crystal, space group, case, method, remark, result
cubic diamond (C), -, "Mo_C defect, charge -1, spin 1/2, about D2d symmetry, nucleus: C with 4 C at 1.53 to 1.55 Å, 4.38 Å from the atom with the most spin, mean of 4 alike", r2SCAN on HSE06 geometries, -, Voronoi spin population of the atom 0.001 electrons
β-Ga2O3, No. 12, "nearest-neighbor Li_i–Zn_Ga pair, charge +2, spin 1, on the Ga site with 4 O at a mean 1.84 Å, about Cs symmetry, nucleus: Li with 4 O at 1.87 to 1.97 Å, 1 Zn at 2.50 Å and 1 Ga at 2.51 Å, part of the defect, 1.89 Å from the atom with the most spin", HSE06, -, smallest-magnitude principal value of the ⁷Li hyperfine tensor -1.59 MHz; intermediate-magnitude principal value of the ⁷Li hyperfine tensor 3.92 MHz; largest-magnitude principal value of the ⁷Li hyperfine tensor -4.21 MHz
additional chromium atom in the amorphous Si3N4 matrix, -, "εF = Eg/2, referenced to the VBM", r2SCAN, not checked against measurements; a learned potential made the glass; no lower charge was tried; the guest binds to a flaw of the glass in some cells, equilibrium charge state 0.00 e
the reaction Ti(cyclo[CCHCHCHCH])(N(CH3)2)3* → Ti(N(CH3)2)3* + cyclo[CCHCHCHCH]* on Si/Ti-terminated C54-TiSi2(131) (axes a < b < c), -, -, rev-vdW-DF2, "the barrier may be too low, as DFT didn't follow the whole path", "dTS(Ti-C), breaking bond 2.85 Å; modulus of the imaginary harmonic frequency of the transition structure on a rigid slab 32 cm^-1; net Bader charge on the adsorbate in the activated complex -1.04 e; ZPE correction to Ea,fwd -0.08 eV"
heavily doped ZnSe (F-43m) with 1.56% substitution of Zn by Al ([Al] = 3.4×10²⁰ cm⁻³), -, "periodic charge-neutral doping, pristine r2SCAN lattice constants, SOC not included", TASK on r2SCAN geometries, not checked against measurements, "VBM shift upon doping, with host-core alignment -0.030 eV; remaining spectral weight at the top of the valence band 97 %; Al character of the VBM 0.0 %; energy shift of the bottom of the conduction band on doping, with the cores of the host atoms lined up -0.053 eV; retained spectral weight at the conduction band minimum (CBM) 100 %; Al character of the CBM 0.9 %"
H-terminated InN(000-1), -, "reaction Ga(CH3)3(g) + H* → Ga(CH3)2* + CH4(g) (exchange with a surface group; the molecule's C atom bonds to the surface group's H atom, and the rest of the molecule stays on the surface) at a surface N atom, θ_H = 0.75 ML, cell area 1.30 nm²", r2SCAN+rVV10, -, "difference in zero-point energy between the transition state and the adsorbed state -0.14 eV; zero-point vibrational contribution to the energy of the activated complex, relative to the separated reactants -0.08 eV; ΔZPE_ads before reaction 0.06 eV; change in the reaction energy on including ZPE, for separated reactants going to separated products -0.01 eV"
zinc-blende BN, -, "nearest-neighbor C_N–C_N pair, charge -1, spin 1/2, about C2v symmetry, nucleus: B with 2 N at 1.55 Å and 2 C at 1.62 Å, 1.62 Å from the atom with the most spin", r2SCAN on HSE06 geometries, in a test radical the isotropic part was over 25% off the all-electron value, ¹¹B Fermi contact term A_iso -12.3 MHz; A_dip(¹¹B) (A∥ = A_iso + 2A_dip) 15.4 MHz
amorphous Ga-Zn-O with Ga:Zn = 2:1, -, "O atom (of a hydroxyl; neighbours Ga at 1.89 Å (which has 5 O), Zn at 1.95 Å (4 O); H at 0.968 Å; 0.97 Å from the defect) at interstitial H (charge +1; as a hydroxyl; nearest metals Zn at 2.4 Å, Ga at 2.4 Å, Ga at 2.6 Å, Zn at 2.6 Å and Ga at 2.8 Å)", LAK on r2SCAN geometries, such values missed their lab check; a learned potential made the glass; includes a lasting rearrangement of the glass, oxygen-17 quadrupolar coupling C_Q 7.03 MHz; η (EFG) 0.80
amorphous phase of In-Ga-Zn-O with 4:2:3 cation stoichiometry, -, "Ga atom (bonded to 4 O; 3.26 Å from the defect) at an O vacancy with one H 2.8 Å away (charge -1; as H on metal; the missing O was bonded to 3 In; the metals nearest to the vacant site are In at 1.9 Å, In at 2.0 Å, In at 2.5 Å, In at 3.1 Å and In at 3.2 Å)", HSE06 on r2SCAN geometries, "such values missed their lab check; a learned potential made the glass; metals trap two of the electrons, and in HSE06 such forms are almost never as stable as charge +1", ⁷¹Ga quadrupole coupling C_Q (eQV_zz/h) 9.4 MHz
amorphous InGaZnO4 surface model (OH coverage = 6.9 nm⁻²), -, "band of the Hf-O stretch of O bonded to Hf and two Zn (mixed with the symmetric Zn-O stretch of O bonded to Hf and two Zn; one mode per cell) at the reacting site after the step O-H* + O-HfCl3* → (O)2HfCl2* + HCl (earlier: HfCl4 binds at O-H and loses Cl as HCl), lateral cell size 1.2 nm²", PBEsol, "not checked against measurements; one small patch, and a learned potential made the glass; the product may have lower forms", infrared band strength per cell for out-of-plane polarisation 45 km/mol
SiHCl3(ads) → SiCl3(ads) + H(ads) over Cp-precovered (1.9 per nm²) Ni/Si-terminated NiSi(111), -, simulation cell of 1.54 nm² in the surface plane, harmonic transition-state theory on rev-vdW-DF2, "this method missed its lab check on clean surfaces' barriers; the saddle is mainly another motion than the bond's breaking; may be too fast, as any rise to the separated fragments isn't counted", "log10 of the rate constant of the forward reaction in s⁻¹ at 200 °C 9.3; log10 of the rate constant of the forward reaction in s⁻¹ at 300 °C 9.8; log10 of the rate constant of the forward reaction in s⁻¹ at 400 °C 10.1; common logarithm of the reaction probability per surface collision from the gas phase at 300 °C, layer blocking not included -2.1"
Hf-site-substituted SrHfO3 in the perovskite structure (4 Sn per 8 f.u.), -, "one stress-free quasi-random supercell, space group: P-1, pseudocubic axes: a ≤ b ≤ c, single domain, temperature: 0 K, strain: fixed", LDA, the same calculation in r2SCAN+rVV10 missed its lab check, orientationally averaged static dielectric constant 20.5; static dielectric constant along a 21.2; static relative permittivity along the b axis 20.3; static permittivity parallel to the c axis 19.9
amorphous In-Ga-Zn oxide (In:Ga:Zn = 1:4:1), -, "H atom (neighbours Ga at 1.63 Å (which has 4 O), Zn at 1.80 Å (3 O); nearest O at 2.34 and 2.42 Å) at interstitial H (charge -1; as H on metal; nearest metals Ga at 1.6 Å, Zn at 1.8 Å, Ga at 2.8 Å, Ga at 2.9 Å and Ga at 3.0 Å)", LAK on r2SCAN geometries, "such values missed their lab check, which had only other elements; a learned potential made the glass; usually not the lowest form at this charge", ²H NMR quadrupolar coupling parameter C_Q 0.073 MHz; η (EFG) 0.18
GaP, -, "Sb_Ga defect, net spin moment: 1 μB for charge +1, 0 μB for charge 0", HISS, this method missed its lab check, (0/+) donor level above the valence band 1.68 eV; (0/+) donor level below the conduction band 0.86 eV
amorphous In-Ga oxide (In:Ga = 2:1), -, "O atom (bonded to 3 In and 1 Ga; 3.77 Å from the defect) at an O vacancy with one H 4.1 Å away (charge -1; as H on metal; the missing O was bonded to 1 In and 2 Ga; the metals nearest to the vacant site are In at 1.6 Å, In at 1.6 Å, In at 2.9 Å, In at 3.2 Å and Ga at 3.5 Å)", r2SCAN, "such values missed their lab check; a learned potential made the glass; metals trap two of the electrons, and in HSE06 such forms are almost never as stable as charge +1", oxygen-17 quadrupolar coupling C_Q 3.63 MHz; η (EFG) 0.85
oxidation of the Ge–Ge bond in the germanium cluster model Ge(GeH3)3–GeH3 by ClO⁻ in aqueous solution, -, "single-step oxidation in 1 M etchant, 3 extra water molecules treated explicitly", ωB97M-V/SMD//B3LYP-D4, this method missed its lab check, "G(reactant complex) − G(separated reactants) at 25 °C 25.5 kJ mol⁻¹; Gibbs energy of the transition state relative to the separated reactants (2 Ge-O bonds form, Ge-Ge breaks and O-Cl breaks, 25 °C) 111.9 kJ/mol; Gibbs free energy of the product complex relative to the separated reactants at 25 °C -288.0 kJ mol⁻¹"